First-principles data

Within DFT (r2SCAN), Ni3Al15Ge4 (Im-3m) is found to have a closest Ni–Al contact distance of 2.42 angstrom and a closest Al–Ge contact distance of 2.56 angstrom. orthorhombic manganese(II) sulfate (Pmn2_1) was studied in r²SCAN+U, where its closest S–O contact distance equals 1.46 angstrom and its closest Mn–O contact distance equals 2.14 angstrom. Within DFT (r2SCAN), Fe2RhPd2 (C2/m) is found to have a minimum Fe–Fe interatomic distance of 2.58 angstrom, a closest Fe–Pd contact distance of 2.60 angstrom and a closest Fe–Rh contact distance of 2.63 angstrom. orthorhombic Sn2Rh8Ti (Immm) was studied in DFT (r2SCAN), where its closest Ti–Rh contact distance equals 2.62 angstrom, its minimum Rh–Rh interatomic distance equals 2.63 angstrom and its closest Rh–Sn contact distance equals 2.71 angstrom. Within r²SCAN+U+rVV10, monoclinic Mn5AgCl12 (C2/m) is found to have a closest Ag–Cl contact distance of 2.47 angstrom and a closest Mn–Cl contact distance of 2.49 angstrom. Within DFT (r2SCAN), hexagonal Co5As2 (P6_3cm) is found to have a closest Co–As contact distance of 2.28 angstrom. Within r²SCAN+rVV10, monoclinic PaBa2Sb3 (C2/m) is found to have a closest Pa–Sb contact distance of 3.09 angstrom and a closest Ba–Sb contact distance of 3.36 angstrom. Within r²SCAN+rVV10, Ba2GeAsN (P21/m) is found to have a closest Ge–N contact distance of 1.84 angstrom, a closest Ge–As contact distance of 2.64 angstrom and a closest Ba–N contact distance of 2.68 angstrom. AgAu14Ga (Amm2) was studied in DFT (r2SCAN), where its closest Au–Ga contact distance equals 2.86 angstrom, its minimum Au–Au interatomic distance equals 2.87 angstrom and its closest Ag–Au contact distance equals 2.88 angstrom. monoclinic Sn6Au2Co (P2_1/c) was studied in DFT (r2SCAN), where its closest Co–Sn contact distance equals 2.58 angstrom and its closest Au–Sn contact distance equals 2.76 angstrom. Within DFT (r2SCAN), GdHfF7 (P21) is found to have a closest Hf–F contact distance of 2.00 angstrom and a closest Gd–F contact distance of 2.21 angstrom. Within DFT (r2SCAN), orthorhombic Rh3HfSc2 (Cmmm) is found to have a closest Hf–Rh contact distance of 2.76 angstrom and a closest Sc–Rh contact distance of 2.80 angstrom. Within DFT (r2SCAN), orthorhombic Sn3Ca2 (Cmce) is found to have a minimum Sn–Sn interatomic distance of 2.93 angstrom and a closest Ca–Sn contact distance of 3.25 angstrom. Within r²SCAN+rVV10, C12H10Br2N2Zn (P-1) is found to have a closest H–C contact distance of 1.08 angstrom, a minimum C–C interatomic distance of 1.34 angstrom, a closest N–C contact distance of 1.34 angstrom, a closest N–Zn contact distance of 2.04 angstrom and a closest Zn–Br contact distance of 2.35 angstrom. Within DFT (r2SCAN), tetragonal IrZr4 (I4/m) is found to have a closest Zr–Ir contact distance of 2.84 angstrom. Within DFT (r2SCAN), monoclinic Cu3Li4O6 (Cm) is found to have a closest Cu–O contact distance of 1.82 angstrom and a closest Li–O contact distance of 1.87 angstrom. spinel Ni2CuS4 was studied in DFT (r2SCAN), where its closest Cu–S contact distance equals 2.25 angstrom and its closest Ni–S contact distance equals 2.29 angstrom. tetragonal In2SiClF5 (I4mm) was studied in DFT (r2SCAN), where its closest Si–F contact distance equals 1.67 angstrom, its closest Si–Cl contact distance equals 2.36 angstrom and its closest In–F contact distance equals 3.04 angstrom. orthorhombic UAcCe2S8 (Pmmm) was studied in DFT (r2SCAN), where its closest U–S contact distance equals 2.68 angstrom, its closest Ce–S contact distance equals 2.79 angstrom and its closest Ac–S contact distance equals 2.99 angstrom. tetragonal CuPt12Pd3 (P4/mmm) was studied in DFT (r2SCAN), where its closest Pt–Cu contact distance equals 2.72 angstrom, its minimum Pt–Pt interatomic distance equals 2.72 angstrom and its closest Pd–Pt contact distance equals 2.76 angstrom. Within r²SCAN+rVV10, monoclinic TcHgO4Cl (C2/m) is found to have a closest Tc–O contact distance of 1.70 angstrom, a closest Hg–O contact distance of 2.10 angstrom and a closest Hg–Cl contact distance of 2.32 angstrom. Within DFT (r2SCAN), cubic OsTcWSc (F-43m) is found to have a closest Sc–Os contact distance of 2.72 angstrom, a closest Sc–Tc contact distance of 2.72 angstrom and a closest W–Tc contact distance of 2.72 angstrom. monoclinic WAl2NaO6 (C2/c) was studied in r²SCAN+U, where its closest Al–O contact distance equals 1.75 angstrom, its closest W–O contact distance equals 1.86 angstrom and its closest Na–O contact distance equals 2.28 angstrom. Within r²SCAN+rVV10, C24H42As2Cl2Pd (P-1) is found to have a closest C–H contact distance of 1.08 angstrom, a minimum C–C interatomic distance of 1.33 angstrom, a closest C–As contact distance of 1.97 angstrom and a closest Pd–Cl contact distance of 2.32 angstrom. MoB3 (R-3m) was studied in DFT (r2SCAN), where its minimum B–B interatomic distance equals 1.72 angstrom and its closest Mo–B contact distance equals 2.33 angstrom. tetragonal ZnRh3Ca2Ge4 (P-4m2) was studied in DFT (r2SCAN), where its closest Rh–Ge contact distance equals 2.45 angstrom, its closest Zn–Ge contact distance equals 2.53 angstrom and its closest Ca–Ge contact distance equals 3.19 angstrom. Within r²SCAN+rVV10, monoclinic V2TiAg2Te6 (C2/m) is found to have a closest V–Te contact distance of 2.71 angstrom, a closest Ti–Te contact distance of 2.76 angstrom and a closest Ag–Te contact distance of 2.92 angstrom. Within r²SCAN+U, monoclinic Na3NiAsO7C (P2_1/m) is found to have a closest C–O contact distance of 1.28 angstrom, a closest As–O contact distance of 1.68 angstrom, a closest Ni–O contact distance of 2.02 angstrom and a closest Na–O contact distance of 2.27 angstrom. cubic GaNiNb6 (Pm-3) was studied in DFT (r2SCAN), where its minimum Nb–Nb interatomic distance equals 2.51 angstrom, its closest Nb–Ni contact distance equals 2.85 angstrom and its closest Nb–Ga contact distance equals 2.87 angstrom. rhombohedral MoVTa3Se10 (R3m) was studied in r²SCAN+rVV10, where its closest V–Se contact distance equals 2.51 angstrom, its closest Mo–Se contact distance equals 2.55 angstrom and its closest Ta–Se contact distance equals 2.58 angstrom. monoclinic Zn2BaK2O4 (C2/m) was studied in DFT (r2SCAN), where its closest Zn–O contact distance equals 1.88 angstrom, its closest Ba–O contact distance equals 2.65 angstrom and its closest K–O contact distance equals 2.67 angstrom. orthorhombic In2Y3Ca (Pmma) was studied in DFT (r2SCAN), where its closest Y–In contact distance equals 3.10 angstrom, its minimum Ca–Ca interatomic distance equals 3.41 angstrom and its minimum Y–Y interatomic distance equals 3.41 angstrom.